Calculated properties

SiBO$_3$Cl in P$\bar{3}$ by vdW-DF-cx => calculated band gap E$_g$ 6.0 eV
CoZrF6 in P-1 by r2SCAN+U => net magnetic moment μ 0.4 μB/atom